Simulation summary

r²SCAN+rVV10 run on hexagonal PtGaTaTe₅ [P6₃mc] finished: formation energy = -0.3 eV/atom
DFT-r2SCAN run on monoclinic LaZnO₂ [P2₁/m] finished: formation energy = -2.6 eV/atom
DFT-r2SCAN run on cubic ZrOs₃ [Pm-3m] finished: bulk modulus = 295 GPa
DFT-r2SCAN run on Ti3NbGe2 [I4mm] finished: volume = 16 Å³/atom
DFT-r2SCAN run on Nb4CrMn2Be6 [R-3m] finished: shear modulus = 95 GPa, Young's modulus = 232 GPa
r²SCAN+rVV10 run on monoclinic Li₃CaCuTe₃ [P2₁/m] finished: bulk modulus = 38 GPa
DFT-r2SCAN run on (210)-oriented orthorhombic Zr₄PtGa₃ surface [Amm2] finished: work function = 4.3 eV
DFT-r2SCAN run on cubic TaZn₂ [Fd-3m], ISPIN = 1 finished: volume = 15 Å³/atom